compound, system, functional, remark, result
LaAlO3 with an amorphous structure, "reaction Al-O + H2S → Al-SH + H-O of one molecule with one Al-O bond, lowest found in a search over such bonds", r2SCAN+rVV10, this method missed its lab check on reaction energies; a learned potential made the glass; the search is unsure in glasses with a metal; the attacked bond doesn't fully break; includes a lasting rearrangement of the glass, overall reaction energy from the free gas molecule and guest-free glass to the product (negative if downhill) 0.05 eV
the reaction Hf(NH2)F4* → Hf(HF)(NH)F3* on Hf/N-terminated HfN(100), -, rev-vdW-DF2, this method puts whole depositions too far uphill, "surface reaction energy ΔE, each adsorbate in its own cell 2.24 eV"
the reaction HCOOH* → HCO* + OH* on Rh(211) precovered with 9.4 CO per nm², 1.07 nm² cell, RPBE//rev-vdW-DF2, not checked against measurements, "surface reaction energy ΔE, each adsorbate in its own cell 1.06 eV"
the reaction RuCl2(CO)3* → RuCl(CO)3* + Cl* on Al/Ru-terminated RuAl(110), -, r2SCAN+rVV10//rev-vdW-DF2, this method puts whole depositions too far uphill; the slab's lower magnetic state isn't used, "surface reaction energy ΔE, each adsorbate in its own cell -0.86 eV"
the reaction CH3CH(CH2)O* → CH3CHCH2* + O* on Si/Ti-terminated Ti5Si3(0001), -, optB88-vdW//rev-vdW-DF2, not checked against measurements; the program warned about an electronic state; an adsorbed atom has sunk below the surface, "surface reaction energy ΔE, each adsorbate in its own cell -2.59 eV"
HCOOH(ads) → COOH(ads) + H(ads) on Ru(10-15) at an O precoverage of 8.9 nm⁻², 1.35 nm² cell, optB88-vdW//rev-vdW-DF2, not checked against measurements; the search may have missed a lower arrangement of the layer, "surface reaction energy ΔE, each adsorbate in its own cell 0.43 eV"
Si4O5N2 with an amorphous structure, "reaction Si-O + H2 → Si-H + H-O of one molecule with one Si-O bond, lowest found in a search over such bonds", r2SCAN+rVV10, this method missed its lab check on reaction energies; a learned potential made the glass, overall reaction energy from the free gas molecule and guest-free glass to the product (negative if downhill) -0.19 eV
AlH(CH3)2* → AlH(CH3)* + CH3* on θ-CuAl2(001) (Al-terminated) with 2.2 dmap/nm² preadsorbed, "1.83 nm² cell, dmap: 1-dimethylamino-2-propoxide", rev-vdW-DF2, "this method puts whole depositions too far uphill; the layer rearranges into a higher form than its reference, and a lower one may exist; the surface itself rearranges", "surface reaction energy ΔE, each adsorbate in its own cell -0.19 eV"
(101) face of α-cristobalite (SiO2) bearing 4.9 single silanols (≡Si–OH) per square nanometre, "reaction O-GeI3* + H → O-GeI2* + HI (ligand's removal by a hydrogen atom; following O-H* + GeI4 → O-GeI3* + HI; the grafted Ge is bonded to one O of the surface), 1.63 nm² cell", HSE06-D3(BJ)//r2SCAN+rVV10 with a ωB97M-V cluster correction, not checked against measurements, "final-state energy with the by-product desorbed, referenced to the isolated reactants -0.62 eV; ΔE (separated reactants → adsorbed products, before desorption) -1.03 eV; desorption energy of the gaseous byproduct 0.41 eV"
SiH2I2* → SiHI2* + H* on Si-terminated NbSi2(10-12) with 13.7 Si/nm² preadsorbed, 1.53 nm² cell, r2SCAN+rVV10//rev-vdW-DF2, not checked against measurements; the layer has a lower arrangement that the search missed, "surface reaction energy ΔE, each adsorbate in its own cell -1.09 eV"
chd ligand loss on Ir(100) (IrO(chd)* → IrO* + chd*), "chd: 1,3-cyclohexadiene", optB88-vdW//rev-vdW-DF2, this method puts whole depositions too far uphill, "surface reaction energy ΔE, each adsorbate in its own cell -1.16 eV"
m-ZrO2(-111) fluorinated to 18.0 F per nm², "ligand transfer F* + AlCl(CH3)2 → CH3* + AlFCl(CH3), which hands CH3 to a top Zr atom (originally bonded to 5 F and 3 O; already with 2 CH3 in place of as many F), 1.33 nm² cell", r2SCAN+rVV10, "not checked against measurements; a surface atom is also pulled from its site; the starting surface has a lower form; the surface is metastable, as it has a lower form", "energy change of reaction, separated reactants to products after desorption 1.31 eV; reaction energy before product desorption, relative to the separated reactants -1.01 eV; desorption energy of the product molecule 2.32 eV"
adsorbate-free β-Ga2O3(010), "etch step *OH + *OH → *O + H2O(g) (H2O forming from OH and a neighbouring OH; once the site has reacted with 2 HCl), 1.37 nm² cell", HSE06-D3(BJ)//r2SCAN+rVV10, "not checked against measurements; other bonds change too; the initial surface may have a lower form; the surface is metastable, as it has a lower form", "reaction energy (to the separated products, at the best site found) 2.27 eV"
Al(C2H5)3Cl(ads) → Al(C2H5)2Cl(ads) + C2H5(ads) on Ni2Al3(10-11) with Al termination, -, RPBE//rev-vdW-DF2, this method puts whole depositions too far uphill, "surface reaction energy ΔE, each adsorbate in its own cell -0.76 eV"
clean W(110), "reaction Co(C5H5)(CO)* → Co(C5H5)* + CO* (further dissociation; following CoCp(CO)2 → Co(C5H5)(CO)* + CO*; the grafted Co is bonded to four W of the surface), 1.13 nm² cell", RPBE//r2SCAN+rVV10, not checked against measurements; its electronic state is in doubt, "energy change of the reaction 0.43 eV; reaction energy to the product, at the best site found -0.08 eV"
Si2N2O with an amorphous structure, "reaction Si-N + H2S → Si-SH + H-N of one molecule with one Si-N bond, at one 1.75 Å bond picked as typical, with the attacked Si bonded to 1 O and 3 N, and the leaving N to 3 Si at angles of 87° and 134° to the bond", PBE0-D3(BJ) on r2SCAN+rVV10 geometries, the same calculation in r2SCAN+rVV10 missed its lab check on reaction energies; a learned potential made the glass; the attacked bond doesn't fully break, overall reaction energy from the free gas molecule and guest-free glass to the product (negative if downhill) 2.37 eV